Calculated properties

Na2LiBr3 (space group Immm) by r2SCAN+rVV10 → Bader volume averaged over Na sites 9.2 Å³, Bader volume averaged over Li sites 4.2 Å³, Bader volume averaged over Br sites 40.2 Å³
Sc4SnN2S (space group P-6m2) by r2SCAN → Bader volume averaged over Sc sites 10.3 Å³, Bader volume averaged over Sn sites 31.4 Å³, Bader volume averaged over N sites 15.4 Å³, Bader volume averaged over S sites 22.1 Å³